Computed values

Crystal; Space group; Case; Theory; ΔE_sub [eV]
HfMo3Se2Te6; P3m1, No. 156; Te-site Cl (site 5 of 6), 1/24 substitution; r²SCAN+rVV10; -0.20